Calculations on orthorhombic CsKPdTe<sub>2</sub> [#44] with r2SCAN+rVV10 yield a number of electrons in occupied 5p states per Cs atom of 6.0, an occupied Cs 5p band center relative to the valence band maximum of -8.80 eV, a number of electrons in occupied 3p states per K atom of 6.0, an occupied K 3p band center relative to the valence band maximum of -14.63 eV, a number of electrons in occupied 4d states per Pd atom of 9.3 and an occupied Pd 4d band center relative to the valence band maximum of -2.41 eV. Calculations on monoclinic Tl<sub>2</sub>Cr<sub>3</sub>Se<sub>6</sub> [#12] with r2SCAN meta-GGA yield a number of electrons in occupied 6s states per Tl atom of 1.8, an E<sub>F</sub>-referenced center of mass of the occupied Tl 6s partial DOS of -4.95 eV, a number of electrons in occupied 6p states per Tl atom of 1.0, a number of electrons in occupied 3d states per Cr atom of 4.7, an E<sub>F</sub>-referenced center of mass of the occupied Cr 3d partial DOS of -2.05 eV and a number of electrons in occupied 4p states per Se atom of 4.6. Calculations on rhombohedral Ba<sub>4</sub>RuRe<sub>2</sub>O<sub>12</sub> [#166] with r2SCAN meta-GGA yield a number of electrons in occupied 2p states per O atom of 4.9 and an occupied O 2p band center relative to the valence band maximum of -4.30 eV. With r2SCAN meta-GGA, we obtain for Rh4SiSb3 [Pm] a number of electrons in occupied 4d states per Rh atom of 8.5, an E<sub>F</sub>-referenced center of mass of the occupied Rh 4d partial DOS of -3.09 eV, a number of electrons in occupied 3p states per Si atom of 2.6, an E<sub>F</sub>-referenced center of mass of the occupied Si 3p partial DOS of -3.98 eV, a number of electrons in occupied 5s states per Sb atom of 1.6 and an E<sub>F</sub>-referenced center of mass of the occupied Sb 5s partial DOS of -10.40 eV. Calculations on tetragonal Ni<sub>9</sub>Al<sub>2</sub>Sb [#123] with r2SCAN meta-GGA yield a number of electrons in occupied 5p states per Sb atom of 3.5 and an E<sub>F</sub>-referenced center of mass of the occupied Sb 5p partial DOS of -5.50 eV. With r2SCAN+rVV10, we obtain for triclinic C<sub>12</sub>H<sub>11</sub>NO<sub>7</sub> [#2] a number of electrons in occupied 2p states per N atom of 1.9 and an occupied N 2p band center relative to the valence band maximum of -7.40 eV. Calculations on AlTi4Se8 [F-43m] with r2SCAN meta-GGA yield a number of electrons in occupied 3p states per Al atom of 1.6, a number of electrons in occupied 3d states per Ti atom of 2.7, an E<sub>F</sub>-referenced center of mass of the occupied Ti 3d partial DOS of -2.59 eV, a number of electrons in occupied 4p states per Se atom of 4.6 and an E<sub>F</sub>-referenced center of mass of the occupied Se 4p partial DOS of -3.36 eV. Calculations on monoclinic PbFe<sub>3</sub>(CO<sub>3</sub>)<sub>4</sub> [#5] with r2SCAN+U yield a number of electrons in occupied 6s states per Pb atom of 1.9, an occupied Pb 6s band center relative to the valence band maximum of -6.28 eV, a number of electrons in occupied 6p states per Pb atom of 0.8, an occupied Pb 6p band center relative to the valence band maximum of -5.60 eV, a number of electrons in occupied 3d states per Fe atom of 6.2 and an occupied Fe 3d band center relative to the valence band maximum of -3.35 eV.